Crystal  System  Theory  Remark  Result
surface-bound CO on the (0001) facet of ruthenium  surface cell area 1.02 nm²  rev-vdW-DF2  -  work function (1.0 per nm²) 5.49 eV; mean Bader charge per adsorbate (1.0 per nm²) -0.24 e; work function (3.9 per nm²) 5.94 eV; mean Bader charge per adsorbate (3.9 per nm²) -0.23 e; work function (5.9 per nm²) 6.17 eV; mean Bader charge per adsorbate (5.9 per nm²) -0.22 e
N(CH3)2 adsorbed on Hf/N-terminated HfN(100)  surface cell area 1.03 nm²  rev-vdW-DF2  a forced packing, past saturation; the program warned about an electronic state  work function (6.8 per nm²) 2.98 eV; mean Bader charge per adsorbate (6.8 per nm²) -0.59 e; work function (7.8 per nm²) 2.86 eV; mean Bader charge per adsorbate (7.8 per nm²) -0.59 e